Calculated properties

Within r2SCAN meta-GGA, Mg3NiSi3 (C2/m) is found to have a mean Mg Bader volume of 6.2 Å^3, a mean Ni Bader volume of 18.2 Å^3 and a mean Si Bader volume of 26.4 Å^3.
La6GeSe4 (Cmcm) was studied in r2SCAN+rVV10, where its mean La Bader volume equals 26.1 Å^3, its mean Ge Bader volume equals 39.3 Å^3 and its mean Se Bader volume equals 32.4 Å^3.
YIrCuSi2 (I-4m2) was studied in r2SCAN meta-GGA, where its mean Y Bader volume equals 14.6 Å^3, its mean Ir Bader volume equals 23.4 Å^3, its mean Cu Bader volume equals 13.0 Å^3 and its mean Si Bader volume equals 14.7 Å^3.
Within r2SCAN meta-GGA, NbRhPdPt (I-4m2) is found to have a mean Nb Bader volume of 12.2 Å^3, a mean Rh Bader volume of 15.5 Å^3, a mean Pd Bader volume of 15.1 Å^3 and a mean Pt Bader volume of 17.9 Å^3.
Within r2SCAN+U, Sr3Fe2SnO9 (P-3m1) is found to have a mean Sr Bader volume of 15.6 Å^3, a mean Fe Bader volume of 6.7 Å^3, a mean Sn Bader volume of 9.1 Å^3 and a mean O Bader volume of 12.4 Å^3.
Sr2RhF7 (P2_1/c) was studied in r2SCAN meta-GGA, where its mean Sr Bader volume equals 16.2 Å^3, its mean Rh Bader volume equals 11.9 Å^3 and its mean F Bader volume equals 13.5 Å^3.
Within r2SCAN meta-GGA, Ti4MnCo5 (P4/mmm) is found to have a mean Ti Bader volume of 9.7 Å^3, a mean Mn Bader volume of 11.8 Å^3 and a mean Co Bader volume of 16.0 Å^3.
Within r2SCAN meta-GGA, Hf3Ni8Ga (R3m) is found to have a mean Hf Bader volume of 13.3 Å^3, a mean Ni Bader volume of 12.8 Å^3 and a mean Ga Bader volume of 14.6 Å^3.
Zr3Co8Pt (R3m) was studied in r2SCAN meta-GGA, where its mean Zr Bader volume equals 13.2 Å^3, its mean Co Bader volume equals 12.9 Å^3 and its mean Pt Bader volume equals 20.1 Å^3.
ordered In0.75Al0.25 (P4/mmm) was studied in r2SCAN meta-GGA, where its mean In Bader volume equals 25.4 Å^3 and its mean Al Bader volume equals 19.4 Å^3.
Within r2SCAN meta-GGA, V5Mn (Cmmm) is found to have a mean V Bader volume of 12.6 Å^3 and a mean Mn Bader volume of 15.4 Å^3.
SrRh2Sn (P6_3/mmc) was studied in r2SCAN meta-GGA, where its mean Sr Bader volume equals 19.9 Å^3, its mean Rh Bader volume equals 23.7 Å^3 and its mean Sn Bader volume equals 24.4 Å^3.
Within r2SCAN meta-GGA, Cs2YbFe(CN)6 (Fm-3m) is found to have a mean Cs Bader volume of 42.9 Å^3, a mean Yb Bader volume of 14.4 Å^3, a mean Fe Bader volume of 7.8 Å^3, a mean C Bader volume of 10.7 Å^3 and a mean N Bader volume of 23.2 Å^3.
CsBaNbSe4 (P2_1/m) was studied in r2SCAN+rVV10, where its mean Cs Bader volume equals 39.5 Å^3, its mean Ba Bader volume equals 28.0 Å^3, its mean Nb Bader volume equals 15.5 Å^3 and its mean Se Bader volume equals 40.2 Å^3.
Ca2Ru2Ga2C (C2/m) was studied in r2SCAN meta-GGA, where its mean Ca Bader volume equals 13.8 Å^3, its mean Ru Bader volume equals 21.8 Å^3, its mean Ga Bader volume equals 21.7 Å^3 and its mean C Bader volume equals 14.2 Å^3.
Ni2PdGa (P4/mmm) was studied in r2SCAN meta-GGA, where its mean Ni Bader volume equals 11.4 Å^3, its mean Pd Bader volume equals 15.4 Å^3 and its mean Ga Bader volume equals 11.3 Å^3.
Within r2SCAN meta-GGA, In2HfO5 (Pnma) is found to have a mean In Bader volume of 12.6 Å^3, a mean Hf Bader volume of 10.0 Å^3 and a mean O Bader volume of 13.4 Å^3.
Within r2SCAN meta-GGA, Tm5Ru2 (C2/c) is found to have a mean Tm Bader volume of 20.3 Å^3 and a mean Ru Bader volume of 34.1 Å^3.
juangodoyite Na2Cu(CO3)2 was studied in r2SCAN+U, where its mean Na Bader volume equals 8.7 Å^3, its mean Cu Bader volume equals 11.5 Å^3, its mean C Bader volume equals 2.8 Å^3 and its mean O Bader volume equals 15.4 Å^3.
C25H35NO4 (P1) was studied in r2SCAN+rVV10, where its mean C Bader volume equals 8.8 Å^3, its mean H Bader volume equals 6.8 Å^3, its mean O Bader volume equals 15.5 Å^3 and its mean N Bader volume equals 11.0 Å^3.
Within r2SCAN+rVV10, KTaI3Cl3 (R3m) is found to have a mean K Bader volume of 24.6 Å^3, a mean Ta Bader volume of 12.3 Å^3, a mean I Bader volume of 48.1 Å^3 and a mean Cl Bader volume of 33.4 Å^3.
Within r2SCAN meta-GGA, KInGe (P4/nmm) is found to have a mean K Bader volume of 24.1 Å^3, a mean In Bader volume of 24.9 Å^3 and a mean Ge Bader volume of 38.6 Å^3.
MnRu (Pm-3m) was studied in r2SCAN meta-GGA, where its mean Mn Bader volume equals 10.1 Å^3 and its mean Ru Bader volume equals 16.8 Å^3.
Na2CoCl4 (Pnma) was studied in r2SCAN+U, where its mean Na Bader volume equals 9.4 Å^3, its mean Co Bader volume equals 13.1 Å^3 and its mean Cl Bader volume equals 35.5 Å^3.